Computed values

1. C2 Si1 Zr1 (space group Pm, no. 6): r2SCAN crystal density 4.712 g/cm^3, average nearest-neighbor distance ⟨d$_{NN}$⟩ 1.970 Å, cell parameter a 5.571 Å, b-axis lattice constant 3.292 Å, lattice parameter c 13.91 Å, lattice parameter β (conventional cell) 98.12 deg
2. B5N4P (space group R3m), -3% biaxial strain in the (0001) plane: PBE cell parameter a 2.601 Å, lattice parameter c 34.13 Å, crystal density 3.514 g/cm^3, average nearest-neighbor distance ⟨d$_{NN}$⟩ 1.594 Å, minimum first-shell coordination distance d$_{min}$ of N 1.542 Å, longest N bond length in the first coordination shell 1.589 Å